| compound | space group | theory | C$_{33}$ [GPa] | C$_{44}$ [GPa] | Poisson's ratio (Hill) | v$_{L}$ (polycrystal) [km/s] | transverse wave speed c$_{T}$ in a polycrystalline solid [km/s] | elastic Debye temperature θ$_{D}$ [K] |
|---|---|---|---|---|---|---|---|---|
| Mg$_{2}$AgAl | P6$_{3}$/mmc | DFT (PBEsol) | 116.8 | 24.38 | 0.265 | 5.308 | 3.001 | 372.2 |